## Si₂N₂O (amorphous), reaction Si-O + H2S → Si-SH + H-O of one molecule with one Si-O bond, at one 1.61 Å bond picked as typical, with the attacked Si bonded to 1 O and 3 N, and the leaving O to 2 Si at an angle of 163° to the bond, with the molecule beside it, before it reacts
r2SCAN+rVV10 results
remark: a learned potential made the glass; other bonds change too
distance from the attacked Si to the leaving O: 1.63 Å
distance from the attacked Si to the molecule's S: 3.21 Å
distance from the molecule's S to the transferred H: 1.35 Å
distance from the leaving O to the transferred H: 3.87 Å

## amorphous SiO2 with one OH group to six Si (modelled as Si36O75H6), reaction Si-O + CH3OH → Si-OCH3 + H-O of one molecule with one Si-O bond, at one 1.63 Å bond picked for a low transition state, with the attacked Si bonded to 4 O, and the leaving O to 2 Si at an angle of 136° to the bond, with the molecule beside it, before it reacts
r2SCAN+rVV10 results
remark: the glass is a bond-switching model; other bonds change too
distance from the attacked Si to the leaving O: 1.63 Å
distance from the attacked Si to the molecule's O: 4.31 Å
distance from the molecule's O to the transferred H: 0.97 Å
distance from the leaving O to the transferred H: 4.83 Å